Simulation summary

When the (100) face of Cs2Rb3Na2Ag8V5O20 (space group C2, #5) (against: CdTe) is calculated with band alignment (HSE06, as a correction to r2SCAN+rVV10), the HSE06 CBO vs. CdTe is 1.24 eV, the hole barrier height Φh from CdTe (HSE06) is 0.33 eV and the minimum band offset relative to CdTe (HSE06) is 0.33 eV.